Calculations on the (001) surface plane of C13H10CdFNO5 (space group P-1) (outermost layer H, subsurface CHF, 2 C and 2 C, from the bulk band edges) with r2SCAN+rVV10 yield an electron affinity of 2.72 eV.